Al3Ru2 (I4/mmm), bound B–vacancy pair, with the vacancy on the Ru site, by PBEsol on rescaled r2SCAN geometries (remark: not checked against measurements) → log10 of the vacancies per host atom needed to trap half of the B (100 °C) -17.5, log10 of the vacancies per host atom needed to trap half of the B (400 °C) -10.0, log10 of the vacancies per host atom needed to trap half of the B (800 °C) -6.5
ZrSi2 (Cmcm), B trapped at a vacancy of Zr by r2SCAN+rVV10 on rescaled r2SCAN geometries (remark: not checked against measurements) → log10 of the vacancies per host atom needed to trap half of the B (100 °C) -21.4, log10 of the vacancies per host atom needed to trap half of the B (400 °C) -12.3, log10 of the vacancies per host atom needed to trap half of the B (800 °C) -8.1